DFT results

BaSc2Te4 (Pnma), Zr substitutional on Sc, site 4c at 0.08 0.25 0.9; DD-RSH-CAM; transition level above valence band (+1/0): 0.92 eV; transition level below conduction band (+1/0): 0.24 eV
Ca2MgO3 (P-3m1), H interstitial; DD-RSH-CAM; transition level above valence band (+1/-1): 5.20 eV; transition level below conduction band (+1/-1): 2.34 eV
zinc-blende GaAs, Cu substitutional on Ga next to a Ga-on-As antisite; HSE06 (remark: Cu_Ga–Ga_As can rearrange into a lower defect); transition level above valence band (0/-1): 0.46 eV; transition level below conduction band (0/-1): 0.88 eV; transition level above valence band (-1/-2): 0.62 eV; transition level below conduction band (-1/-2): 0.73 eV
GaPSeS3 (P1), Se vacancy; DD-RSH-CAM; transition level above valence band (-1/-2): 2.72 eV; transition level below conduction band (-1/-2): 0.95 eV